DFT results

Formula  Symmetry  System  Method  Remark  E_form [eV per atom]  experiment
MoWS3O  -  atomically thin sheet  TPSS  doubtful: it includes the strain energy of another functional's geometry  -1.07  -
HgMg5Cd6S6Te6  P31m  -  PET-OMat-S+D3(BJ) (machine-learned potential)  -  -0.67  -
Li2HfO3 (lithium hafnate)  C2/m  -  MACE-MPA-0 (machine-learned potential)  -  -2.95  Li2HfO3 (monoclinic, C2/c): formation enthalpy = -1774 kJ/mol (298 K)
PtPdGeSi  P21/m  -  RPBE  doubtful: it includes the strain energy of another functional's geometry  -0.51  -
SnGeSi4  Cm  -  DFT-r2SCAN  -  0.18  -
ReMoS4  Cm  atomically thin sheet, 1 layer  DFT-PBE  doubtful: it includes the strain energy of another functional's geometry  -0.59  -
Bi4O4TeSe  Cmmm  -  DFT-r2SCAN  -  -0.99  -
mackinawite (ferrous sulfide)  -  -  rVV10  -  -0.56  FeS (phase not stated): formation enthalpy = -96.2 kJ/mol (298 K)